First-principles data

Compound, Case, Functional, Remark, Result
Te-doped polar orthorhombic ZrO2 (Pca2₁) with Te on 3.12% of cation sites, "zero external stress, single Zr31TeO64 SQS cell, concerted ferroelectric switching by O migration across the cation layers via Pbcm", HSE06 on r²SCAN+rVV10 geometries, -, calculated bandgap (at the transition state) 4.47 eV
polar orthorhombic (Pca21) HfO2 with Ca on 3.12% of the cation sites and compensating vacancies on 1.56% of the O sites, "ε_xx = ε_yy = -2% referred to the polar phase's (001) plane, this phase's own lowest-energy orientation, one SQS realization, Hf31CaO63", PBEsol, not checked against measurements, calculated bandgap (counting any defect levels) 3.69 eV
lutetium-doped wurtzite Al0.83Sc0.17N (16.7% of cation sites), "stress-free, single Al32Sc8Lu8N48 special quasirandom structure, lowest-barrier path found without constraints for polarization reversal in 48 formula units", HSE06 on r²SCAN+rVV10 geometries, -, calculated bandgap (at the transition state) 3.90 eV
"vacancy-compensated P21/c HfO2 with 6.25 cation% Y and 1.56% of the O sites empty (dopants filling adjacent cation layers in sequence, layer normal along c of the polar phase)", "no applied stress or strain, modeled with a Hf30Y2O63 cell", HSE06, not checked against measurements, calculated bandgap (counting any defect levels) 5.27 eV
layered Ruddlesden-Popper perovskite Sr3Ti2O7, "film orientation: (001), biaxial strain: -0.5%, SG: I4/mmm", DD-PBE0 on r²SCAN+rVV10 geometries, not checked against measurements, calculated bandgap 3.63 eV
tetragonal (P42/nmc) ZrO2 with N on 3.12% of the anion sites and compensating vacancies on 1.56% of the O sites, "stress-free, Zr32O61N2 cell", HSE06, not checked against measurements, calculated bandgap (counting any defect levels) 5.01 eV
lanthanum-doped wurtzite Al0.75Sc0.25N (16.7% of cation sites), "(0001) film, equibiaxial strain -1%, one SQS realization, cell contents Al28Sc12La8N48", HSE06 on r²SCAN+rVV10 geometries, this method missed its lab check, calculated bandgap (counting any defect levels) 3.28 eV
perovskite CaTiO3 with 1 Mg for Ti and 1 O vacancy in 8 formula units, "lowest arrangement found, stress-free, space group P1", HSE06 on r²SCAN+rVV10 geometries, not checked against measurements, calculated bandgap 3.89 eV